Simulation summary

otherwise H-covered Si(001)-2×1, reaction SiH2Br2(g) → SiH2Br* + Br* (dissociative adsorption) at the two atoms of one dimer (bare Si and bare Si), 2.36 nm² cell
functional: r²SCAN+rVV10
zero-point correction to the activation barrier (from the adsorbed state): -0.01 eV
zero-point correction to the transition-state energy (relative to the separated reactants): 0.00 eV
zero-point correction to the adsorption energy before reaction: 0.01 eV
zero-point correction to the reaction energy (from the separated reactants to the product): 0.02 eV

adsorbate-free Si(001)-(2×1) strained biaxially by +1.5% in the surface plane, reaction C (second layer) + Si (top layer) → C (top layer) + Si (second layer) (direct exchange between the top two layers; the two bonded atoms swap places directly, with no adatom or vacancy to help), 2.44 nm² cell
functional: r²SCAN+rVV10
zero-point correction to the activation barrier (from an intermediate): -0.02 eV
zero-point correction to the reaction energy: 0.04 eV

surface-fluorinated bixbyite In2O3(111) (F coverage: 3.4 atoms/nm²), ligand transfer F* + SiCl4 → Cl* + SiFCl3, which hands Cl to a top In atom (originally bonded to 3 O and 3 F), 1.78 nm² cell
functional: r²SCAN+rVV10
zero-point correction to the activation barrier (from the adsorbed state): 0.01 eV
zero-point correction to the transition-state energy (relative to the separated reactants): 0.03 eV
zero-point correction to the adsorption energy before reaction: 0.02 eV
zero-point correction to the reaction energy (from the separated reactants to the separated products): 0.02 eV

α-cristobalite SiO2(101) slab terminated by 4.9 single Si–OH groups per nm² of surface, etch step (*O)2SiF2 + CH3F(g) → (*O)SiF3 + *OCH3 (CH3F breaking the Si-O back bond; once the site has reacted with 1 HF), 1.63 nm² cell
functional: r²SCAN+rVV10
zero-point correction to the activation barrier (from the adsorbed state): -0.06 eV
zero-point correction to the transition-state energy (relative to the separated reactants): -0.02 eV
zero-point correction to the adsorption energy before reaction: 0.04 eV
zero-point correction to the reaction energy (from the separated reactants to the product): 0.08 eV

clean Si0.5Ge0.5(001)-(2×1), coherently strained to the Si lattice constant (−2.0%), reaction P (adatom) + Si (top layer) → P (top layer) + Si (adatom) (an adatom's exchange into the top layer), 2.36 nm² cell
functional: r²SCAN+rVV10
remark: one random arrangement of the alloy
zero-point correction to the activation barrier: -0.03 eV
zero-point correction to the reaction energy: -0.01 eV

Ru(0001) with 1.0 F per nm² on its terrace, etch step *RuOF2 + *F → RuOF3(g) (the Ru is an adatom, and takes F from the terrace), 1.01 nm² cell
functional: r²SCAN+rVV10
remark: a structure isn't fully relaxed
zero-point correction to the activation barrier: -0.01 eV

non-crystalline HfO2 with 6.7 F atoms per square nanometre, ligand transfer F* + Al(CH3)3 → CH3* + AlF(CH3)2, which hands CH3 to a top Hf atom (originally bonded to 5 F and 1 O), 1.19 nm² cell
functional: r²SCAN+rVV10
remark: one patch of a glass that a learned potential made; the surface is metastable, as it has a lower form
zero-point correction to the activation barrier (from the adsorbed state): -0.02 eV
zero-point correction to the transition-state energy (relative to the separated reactants): 0.06 eV
zero-point correction to the adsorption energy before reaction: 0.08 eV
zero-point correction to the reaction energy (from the separated reactants to the separated products): 0.01 eV

clean Si(001)-2×1, strained by +3.0% in its plane, reaction Ga (adatom) + Si (top layer) → Ga (top layer) + Si (adatom) (an adatom's exchange into the top layer), 2.51 nm² cell
functional: r²SCAN+rVV10
remark: a bare dimer is flat rather than buckled in some state; on this stretched face a flat dimer may be lower
zero-point correction to the activation barrier: -0.01 eV
zero-point correction to the reaction energy: 0.01 eV